We ran HSE06 (partly with r2SCAN force constants) + T-matrix and Boltzmann transport on La on Si's site in 4H-SiC (P63mc) (4H polytype, quasi-cubic (k) Si site, charge -1, no free-carrier scattering, 1e20 defects/cm³, averaged over directions) (remark: the same calculation in r2SCAN missed its lab check on dopants that give free carriers; the defect's scattering is probably a little low; from a small supercell, whose images affect the defect strongly) and found that its suppression of the phonon thermal conductivity at 300 K is 72 % and its increase in inverse thermal conductivity at 300 K is 5.5 m K/kW.